DFT results

DFT (PBE) gives SrYCo4C4 (F222) (biaxially strained by -1% in the (001) plane) a density of states within about 0.2 eV of the Fermi energy of 0.687 states/eV per atom.

SevenNet-l3i5 (machine-learned potential) gives KBe2BO3Cl2 (R32) an E_f of -2.38 eV per atom.